Computed values

gaseous SiMe2(NHMe)⁻, singlet, anion of: dimethyl(methylamido)silicon by ωB97X-D3(BJ) => zero-point energy correction 3.435 eV
bare tungsten(110), reaction HfCp(NMe2)3 → C11H22HfN3* + H* (by C-H scission; HfCp(NMe2)3 = (cyclopentadienyl)tris(dimethylamido)hafnium) at a full inhibitor layer of ethanethiol (bound by EtSH → C2H5S* + ½ H2; 6.1 per nm²), lateral cell area 1.48 nm², under 10 Pa of gas by transition-state theory on r²SCAN+rVV10 (remark: not checked against measurements; a product has no bond to the surface, and might desorb; an unconfirmed saddle; with estimated vibrations) => log10 of the net turnover frequency in s⁻¹ at 150 °C, neglecting competing reactions -32.2, log10 of the net turnover frequency in s⁻¹ at 250 °C, neglecting competing reactions -27.4, log10 of the net turnover frequency in s⁻¹ at 350 °C, neglecting competing reactions -24.1
gaseous ZrH2F⁻, triplet, anion of: fluorodihydridozirconium by PBE0-D3(BJ)//ωB97X-D3(BJ) (remark: the singlet is spin-contaminated, so the true gap may differ much; a ground state's spin is unsure) => E(singlet) − E(triplet) 0.07 eV
amorphous InGaZnO$_{4}$, O atom (bonded to 1 In, 1 Ga and 1 Zn; 3.03 Å from the defect) at an O vacancy (charge 0; the missing O was bonded to 1 In and 3 Zn; nearest metals Zn at 1.6 Å, Zn at 1.8 Å, In at 1.9 Å, Zn at 2.5 Å and Ga at 3.3 Å) by r²SCAN (remark: not checked against measurements; a learned potential made the glass; with the core hole its sign may differ) => ΔE$_{B}$(O 1s, initial state) with respect to the pristine-film O average -0.21 eV, ΔE$_{B}$(O 1s, initial state) with respect to the same site in the defect-free cell 0.06 eV
charge-compensated Sr-doped tetragonal ZrO$_{2}$ (P42/nmc) with Sr on 6.25% of cation sites and vacancies on 3.12% of O sites, epitaxial constraint: polar phase (001), biaxial strain 0%, orientation of lowest energy for this phase, 1 SQS, Zr$_{30}$Sr$_{2}$O$_{62}$ by r²SCAN+rVV10 (remark: the tetragonal cell is distorted, and is tetragonal only on average) => mean Bader charge on Sr atoms 1.60 e, mean Bader charge on Zr atoms 2.69 e, mean Bader charge on O atoms -1.35 e
amorphous In-Ga-Zn-O (In:Ga:Zn = 1:3:6), Zn atom (bonded to 5 O; 3.50 Å from the defect) at an O vacancy holding one H (charge -1; as H on metal; the missing O was bonded to 1 Ga and 2 Zn; nearest metals Ga at 1.5 Å, Zn at 1.7 Å, Zn at 1.8 Å, Zn at 2.7 Å and Ga at 3.3 Å) by LAK on r²SCAN geometries (remark: such values missed their lab check; a learned potential made the glass; metals trap two of the electrons, and in HSE06 such forms are almost never as stable as charge +1; the sign means little, as η is near 1) => ⁶⁷Zn quadrupole coupling constant (C_Q) 13.6 MHz
gas-phase ion-pair formation e⁻ + 2-C4F8 → CF3CFCF⁺ (rearranged) + CF3⁻ + e⁻, parent molecule: (E)-octafluoro-2-butene by ωB97M-V//ωB97X-D3(BJ) (remark: not checked against measurements) => thermochemical reaction threshold ΔE(0 K) 9.97 eV
the reaction SiF3* → SiF2* + F* on Si-terminated Mo5Si3(110) by harmonic transition-state theory on rev-vdW-DF2 (remark: this method missed its lab check on barriers) => log10 of the forward rate constant in s⁻¹ at 200 °C 6.8, log10 of the forward rate constant in s⁻¹ at 300 °C 7.9, log10 of the forward rate constant in s⁻¹ at 400 °C 8.6, log10 of the reverse rate coefficient in s⁻¹ per surface site at 300 °C, for unit coverages of the reacting species 9.3